With DFT (LDA), we obtain for the (101) surface plane of tetragonal Mg5Pt3 (space group I4/mcm) (4.7 Å thin film) a vacuum work function of 3.54 eV. With r²SCAN+rVV10, we obtain for a neutral S vacancy in CsFeS2O8 (space group P-3) (36-atom cell, from the pure elements) (remark: not the ground state) a defect formation energy of 9.20 eV. Calculations on neutral B(Ga) (site 1 of 2) in trigonal GaBP2 (space group P3m1) (32 atoms per supercell) with GW (G0W0 from HSE06) yield a theoretical widest band gap in the vicinity of the Fermi level of 1.304 eV and a theoretical ε(lowest unoccupied) − ε(highest occupied) of 1.304 eV. With DFT (r2SCAN), we obtain for tetragonal Sn5Pb3S2Se2Te4 (space group I4mm) (remark: doubtful: it includes the strain energy of another functional's geometry) a ΔEf of -0.39 eV/atom.